Simulation summary

[optB88-vdW] Y3Ru3Zn8 [C2/m], neutral Ru interstitial, 28-atom cell: mean density of states in a window of roughly ±0.4 eV centred on EF = 0.597 states/eV per atom